Calculated properties

Within r2SCAN meta-GGA, O on C's site in a stack of monoclinic HfO₂(001) between TaC(001) electrodes (distance to the outermost electrode plane 1.1 Å, interface 1, neighbours: 1 Hf, 5 Ta, sheet density 7.5×10¹³ cm⁻²) (remark: one site in one model; the defect moves or rebonds away from this site; includes another atom's leaving its site) is found to have a shortest bond length of the O atom, to Hf of 1.96 Å and a Bader charge of the O atom of -1.34 e.